Simulation summary

[DFT (LDA)] WC-type MoN in P-6m2, (11-20) surface, 4.3 Å film: electronic density of states near the Fermi level (within about 0.2 eV) = 0.781 states/eV per atom